Calculated properties

Compound	Symmetry	System	Functional	Remark	Result
Au	Fm-3m	free-standing 0.47 nm diameter [100] nanowire, 4 atoms per repeat, 300 K, current along the wire	DFT (r2SCAN)	not checked against measurements	ballistic conductance for a Fermi level shift of -0.2 eV 2.95 G₀; ballistic conductance for a Fermi level shift of -0.1 eV 3.00 G₀; ballistic conductance for a Fermi level shift of +0.1 eV 3.00 G₀; ballistic conductance for a Fermi level shift of +0.2 eV 3.04 G₀
NbAs	I4_1md	free-standing 0.96 nm diameter [110] nanowire, 20 atoms/cell, cell formula Nb10As10, 300 K, I ∥ wire axis	DFT (r2SCAN)	not checked against measurements; partly reconstructed from the ideal cut	ballistic conductance for a Fermi level shift of -0.2 eV 3.88 G₀; ballistic conductance for a Fermi level shift of -0.1 eV 3.06 G₀; ballistic conductance for a Fermi level shift of +0.1 eV 3.95 G₀; ballistic conductance for a Fermi level shift of +0.2 eV 3.27 G₀
Mo2N	I41/amd	free-standing 0.8 nm diameter [100] nanowire, 18 atoms per repeat, as Mo12N6, 300 K, current along the wire	DFT (r2SCAN)	not checked against measurements; partly reconstructed from the ideal cut	ballistic conductance for a Fermi level shift of -0.2 eV 6.64 G₀; ballistic conductance for a Fermi level shift of -0.1 eV 5.89 G₀; ballistic conductance for a Fermi level shift of +0.1 eV 3.76 G₀; ballistic conductance for a Fermi level shift of +0.2 eV 4.90 G₀
CuAl2	I4/mcm	free-standing 0.96 nm diameter [001] nanowire, 24 atoms/cell, cell formula Al16Cu8, 300 K, I ∥ wire axis	DFT (r2SCAN)	not checked against measurements; partly reconstructed from the ideal cut; very sensitive to the Fermi level	ballistic conductance for a Fermi level shift of -0.2 eV 4.24 G₀; ballistic conductance for a Fermi level shift of -0.1 eV 5.64 G₀; ballistic conductance for a Fermi level shift of +0.1 eV 2.55 G₀; ballistic conductance for a Fermi level shift of +0.2 eV 2.69 G₀
NiAl	Pm-3m	free-standing 1.71 nm diameter [100] nanowire, 56 atoms/cell, cell formula Al28Ni28, 300 K, I ∥ wire axis	PBEsol on rescaled r2SCAN geometries	not checked against measurements	ballistic conductance for a Fermi level shift of -0.2 eV 23.4 G₀; ballistic conductance for a Fermi level shift of -0.1 eV 23.8 G₀; ballistic conductance for a Fermi level shift of +0.1 eV 23.5 G₀; ballistic conductance for a Fermi level shift of +0.2 eV 23.8 G₀
Al3Sc	Pm-3m	free-standing 0.55 nm diameter [110] nanowire, 8 atoms/cell, cell formula Al6Sc2, 300 K, I ∥ wire axis	RPBE on rescaled r2SCAN geometries	not checked against measurements	ballistic conductance for a Fermi level shift of -0.2 eV 3.00 G₀; ballistic conductance for a Fermi level shift of -0.1 eV 3.05 G₀; ballistic conductance for a Fermi level shift of +0.1 eV 4.83 G₀; ballistic conductance for a Fermi level shift of +0.2 eV 3.59 G₀
Ir	Fm-3m	free-standing 1.22 nm diameter [111] nanowire, 55-atom repeat unit, axial transport at 300 K	DFT (r2SCAN)	not checked against measurements	conductance in the ballistic limit 9.87 G₀; ballistic Landauer conductance per cross-sectional area G/A 0.649 ×10¹⁵ S/m²; bulk-normalized ballistic conductance per area 0.344; conductivity ratio σ/σ_bulk assuming equal, constant relaxation times 0.0952
CoSi2	Fm-3m	free-standing 1.63 nm diameter [110] nanowire, 63 atoms/cell, cell formula Co21Si42, 300 K, I ∥ wire axis	DFT (r2SCAN)	not checked against measurements; the k-mesh may miscount a channel	ballistic conductance for a Fermi level shift of -0.2 eV 16.6 G₀; ballistic conductance for a Fermi level shift of -0.1 eV 15.5 G₀; ballistic conductance for a Fermi level shift of +0.1 eV 17.1 G₀; ballistic conductance for a Fermi level shift of +0.2 eV 17.0 G₀
ZrN	Fm-3m	free-standing 0.78 nm diameter [100] nanowire, 18 atoms per repeat, as Zr9N9, 300 K, current along the wire	RPBE on rescaled r2SCAN geometries	not checked against measurements	ballistic conductance for a Fermi level shift of -0.2 eV 5.06 G₀; ballistic conductance for a Fermi level shift of -0.1 eV 6.40 G₀; ballistic conductance for a Fermi level shift of +0.1 eV 6.64 G₀; ballistic conductance for a Fermi level shift of +0.2 eV 8.26 G₀
WSi2	I4/mmm	free-standing 1.28 nm diameter [001] nanowire, 75 atoms/cell, cell formula W25Si50, 300 K, I ∥ wire axis	PBEsol on rescaled r2SCAN geometries	not checked against measurements	conductance in the ballistic limit 10.0 G₀; ballistic Landauer conductance per cross-sectional area G/A 0.601 ×10¹⁵ S/m²; bulk-normalized ballistic conductance per area 3.99; conductivity ratio σ/σ_bulk assuming equal, constant relaxation times 2.15
Mo	Im-3m	free-standing 0.79 nm diameter [110] nanowire, 14-atom repeat unit, axial transport at 300 K	RPBE on rescaled r2SCAN geometries	not checked against measurements	conductance in the ballistic limit 7.42 G₀; ballistic Landauer conductance per cross-sectional area G/A 1.15 ×10¹⁵ S/m²; bulk-normalized ballistic conductance per area 0.988; conductivity ratio σ/σ_bulk assuming equal, constant relaxation times 0.385; majority-spin ballistic conductance fraction G_maj/(G_maj + G_min) 36 %
Al	Fm-3m	free-standing 1.98 nm diameter [110] nanowire, 55-atom repeat unit, axial transport at 300 K	PBEsol on rescaled r2SCAN geometries	not checked against measurements	conductance in the ballistic limit 39.6 G₀; ballistic Landauer conductance per cross-sectional area G/A 0.977 ×10¹⁵ S/m²; bulk-normalized ballistic conductance per area 0.671; conductivity ratio σ/σ_bulk assuming equal, constant relaxation times 0.423
CoSi	P2_13	free-standing 0.78 nm diameter [100] nanowire, 20 atoms/cell, cell formula Co10Si10, 300 K, I ∥ wire axis	RPBE on rescaled r2SCAN geometries	not checked against measurements; functionals differ widely on its moments; another spin state competes	conductance in the ballistic limit 2.09 G₀; ballistic Landauer conductance per cross-sectional area G/A 0.327 ×10¹⁵ S/m²; bulk-normalized ballistic conductance per area 4.34; conductivity ratio σ/σ_bulk assuming equal, constant relaxation times 4.57; majority-spin ballistic conductance fraction G_maj/(G_maj + G_min) 51 %
IrSi	Pnma	free-standing 0.95 nm diameter [100] nanowire, 28 atoms/cell, cell formula Ir14Si14, 300 K, I ∥ wire axis	DFT (r2SCAN)	not checked against measurements	ballistic conductance for a Fermi level shift of -0.2 eV 4.39 G₀; ballistic conductance for a Fermi level shift of -0.1 eV 2.14 G₀; ballistic conductance for a Fermi level shift of +0.1 eV 2.88 G₀; ballistic conductance for a Fermi level shift of +0.2 eV 2.22 G₀
NiSi	Pnma	free-standing 0.74 nm diameter [001] nanowire, 20 atoms/cell, cell formula Ni10Si10, 300 K, I ∥ wire axis	RPBE on rescaled r2SCAN geometries	not checked against measurements; partly reconstructed from the ideal cut; very sensitive to the Fermi level	conductance in the ballistic limit 3.19 G₀; ballistic Landauer conductance per cross-sectional area G/A 0.562 ×10¹⁵ S/m²; bulk-normalized ballistic conductance per area 1.15; conductivity ratio σ/σ_bulk assuming equal, constant relaxation times 0.540
PtSi	Pnma	free-standing 0.74 nm diameter [100] nanowire, 16 atoms/cell, cell formula Pt8Si8, 300 K, I ∥ wire axis	RPBE on rescaled r2SCAN geometries	not checked against measurements; partly reconstructed from the ideal cut	ballistic conductance for a Fermi level shift of -0.2 eV 2.26 G₀; ballistic conductance for a Fermi level shift of -0.1 eV 1.90 G₀; ballistic conductance for a Fermi level shift of +0.1 eV 2.47 G₀; ballistic conductance for a Fermi level shift of +0.2 eV 2.17 G₀
Nb	Im-3m	free-standing 1.52 nm diameter [100] nanowire, 33-atom repeat unit, axial transport at 300 K	PBEsol on rescaled r2SCAN geometries	not checked against measurements; functionals differ widely on its moments; its moments gain little, and may vanish with more k-points; the k-mesh may miscount a channel	conductance in the ballistic limit 24.5 G₀; ballistic Landauer conductance per cross-sectional area G/A 1.07 ×10¹⁵ S/m²; bulk-normalized ballistic conductance per area 0.541; conductivity ratio σ/σ_bulk assuming equal, constant relaxation times 0.325
TiSi2	Fddd	free-standing 1 nm diameter [001] nanowire, a < b < c setting, 48 atoms per wire unit cell, composition Ti16Si32, T = 300 K, transport along the wire axis	PBEsol on rescaled r2SCAN geometries	not checked against measurements; partly reconstructed from the ideal cut; functionals differ widely on its moments; the k-mesh may miscount a channel	ballistic conductance for a Fermi level shift of -0.2 eV 2.30 G₀; ballistic conductance for a Fermi level shift of -0.1 eV 2.07 G₀; ballistic conductance for a Fermi level shift of +0.1 eV 2.31 G₀; ballistic conductance for a Fermi level shift of +0.2 eV 2.21 G₀
TiN	Fm-3m	free-standing 0.83 nm diameter [100] nanowire, 24 atoms per repeat, as Ti12N12, 300 K, current along the wire	DFT (r2SCAN)	not checked against measurements	conductance in the ballistic limit 7.97 G₀; ballistic Landauer conductance per cross-sectional area G/A 1.15 ×10¹⁵ S/m²; bulk-normalized ballistic conductance per area 1.02; conductivity ratio σ/σ_bulk assuming equal, constant relaxation times 0.908
IrAl	Pm-3m	free-standing 0.81 nm diameter [111] nanowire, 20 atoms/cell, cell formula Al10Ir10, 300 K, I ∥ wire axis	PBEsol on rescaled r2SCAN geometries	not checked against measurements	ballistic conductance for a Fermi level shift of -0.2 eV 4.01 G₀; ballistic conductance for a Fermi level shift of -0.1 eV 4.29 G₀; ballistic conductance for a Fermi level shift of +0.1 eV 3.39 G₀; ballistic conductance for a Fermi level shift of +0.2 eV 1.84 G₀
TaAs	I4_1md	free-standing 0.43 nm diameter [110] nanowire, 4 atoms/cell, cell formula Ta2As2, 300 K, I ∥ wire axis	PBEsol on rescaled r2SCAN geometries	not checked against measurements	conductance in the ballistic limit 2.00 G₀; ballistic Landauer conductance per cross-sectional area G/A 1.10 ×10¹⁵ S/m²; bulk-normalized ballistic conductance per area 25.1; conductivity ratio σ/σ_bulk assuming equal, constant relaxation times 30.7; fraction of the ballistic conductance carried by the more conductive spin channel 50 %
RhSi	P213	free-standing 1.06 nm diameter [100] nanowire, 32 atoms per repeat, as Rh16Si16, 300 K, current along the wire	PBEsol on rescaled r2SCAN geometries	not checked against measurements	conductance in the ballistic limit 2.88 G₀; ballistic Landauer conductance per cross-sectional area G/A 0.256 ×10¹⁵ S/m²; bulk-normalized ballistic conductance per area 2.60; conductivity ratio σ/σ_bulk assuming equal, constant relaxation times 1.94
Pt	Fm-3m	free-standing 0.44 nm diameter [100] nanowire, 4-atom repeat unit, axial transport at 300 K	r2SCAN on rescaled PBEsol geometries	not checked against measurements	ballistic conductance for a Fermi level shift of -0.2 eV 2.37 G₀; ballistic conductance for a Fermi level shift of -0.1 eV 3.71 G₀; ballistic conductance for a Fermi level shift of +0.1 eV 4.00 G₀; ballistic conductance for a Fermi level shift of +0.2 eV 4.00 G₀
MoSi2	I4/mmm	free-standing 1.65 nm diameter [100] nanowire, 51 atoms/cell, cell formula Mo17Si34, 300 K, I ∥ wire axis	RPBE on rescaled r2SCAN geometries	not checked against measurements; functionals differ widely on its moments; its moments gain little, and may vanish with more k-points; the k-mesh may miscount a channel	ballistic conductance for a Fermi level shift of -0.2 eV 8.61 G₀; ballistic conductance for a Fermi level shift of -0.1 eV 8.40 G₀; ballistic conductance for a Fermi level shift of +0.1 eV 7.36 G₀; ballistic conductance for a Fermi level shift of +0.2 eV 7.07 G₀